First-principles data

Sn4Cd3HgSe8 [R3m]
functional: SCAN0
remark: doubtful: it includes the strain energy of another functional's geometry
energy relative to the composition-weighted average of SnHgSe<sub>2</sub> and SnCdSe<sub>2</sub> in their R3m forms: 0.737 meV/atom